Ru2CuAl3 (space group Pm), on the lattice of Ag2CuAl3; BLYP; density of states within about 0.2 eV of the Fermi level: 0.799 states/eV per atom
AgAuIn4 (space group P4/mmm, no. 123); PBEsol; density of states within about 0.2 eV of the Fermi level: 0.372 states/eV per atom; Drude plasma energy (mean over directions): 7.460 eV; Drude plasma energy (in the basal plane): 7.499 eV; Drude plasma energy (along c): 7.380 eV; resistivity times mean free path, ρλ (mean over directions): 10.96 10⁻¹⁶ Ω m²; resistivity times mean free path, ρλ (in the basal plane): 10.83 10⁻¹⁶ Ω m²
BaSbAs (space group Amm2, no. 38), at a pressure of 4.5 GPa; PBEsol (remark: doubtful); density of states within about 0.2 eV of the Fermi level: 0.323 states/eV per atom
body-centered cubic tantalum, +2.25% shear deformation between [110] and [001]; HSE12s; density of states within about 0.2 eV of the Fermi level: 1.115 states/eV per atom; mean Fermi velocity: 6.771 10⁵ m/s
Si7C (space group Amm2, no. 38); HSE06; density of states within about 0.2 eV of the Fermi level: 0.035 states/eV per atom
CoRu7 (space group Fm-3m); TM; density of states within about 0.2 eV of the Fermi level: 0.996 states/eV per atom
ScPtPd2 (space group P4/mmm, no. 123), at a pressure of 15 GPa; PBEsol; density of states within about 0.2 eV of the Fermi level: 0.717 states/eV per atom; mean Fermi velocity: 3.725 10⁵ m/s
L12 HfPt3, -1.5% equibiaxial strain in (001); LDA; density of states within about 0.2 eV of the Fermi level: 0.085 states/eV per atom; energy relative to the unstrained cell: 9.425 meV/atom; mean in-plane stress, positive in tension: -6.676 GPa
ZrRuCoP2 (space group I-4m2, no. 119); AM05; density of states within about 0.2 eV of the Fermi level: 0.430 states/eV per atom
ordered MoSi0.5Ge0.5 (space group Cmmm, no. 65), constrained to the Ti2SiGe lattice; r²SCAN; density of states within about 0.2 eV of the Fermi level: 0.845 states/eV per atom; mean Fermi velocity: 4.840 10⁵ m/s
La2NiSi3 (space group Pmm2); PBEsol; density of states within about 0.2 eV of the Fermi level: 0.465 states/eV per atom; Drude plasma energy (mean over directions): 2.292 eV; resistivity times mean free path, ρλ (mean over directions): 35.98 10⁻¹⁶ Ω m²
IrCuAl6 (space group P4/mmm, no. 123); HSE06; density of states within about 0.2 eV of the Fermi level: 0.277 states/eV per atom